compound & space group & system & theory & result \\
\hline
O3-NaCoO$_{2}$ & - & under biaxial strain of -1% in the (0001) plane & AM05+U & volume 9.1 Å³ per atom \\
KNbO$_{3}$ & Amm2 & under biaxial strain of +0.8% in the (010) plane & MS-B86bl & energy relative to the unstrained cell 1.219 meV/atom; mean in-plane stress, positive in tension 2.091 GPa \\
Sr2SeI2 & P-3m1 & on the lattice of Sr2TeI2 & DD-PBE0 & calculated band gap 4.90 eV \\
CuGa$_{3}$As$_{2}$Te$_{2}$ & P$\bar{4}$m2 & under biaxial strain of +1% in the (110) plane & evGW0@r2SCAN & calculated smallest direct gap 0.632 eV \\